Crystal & Symmetry & System & Method & Result \\
\hline
monoclinic CuZnScSe3 & #8 & keeping the CuZnGaSe3 lattice & HSE06 hybrid DFT & calculated band gap 2.24 eV \\
rhombohedral BaAuZn2 & #166 & - & r2SCAN+SOC & formation energy per atom -0.43 eV atom⁻¹ \\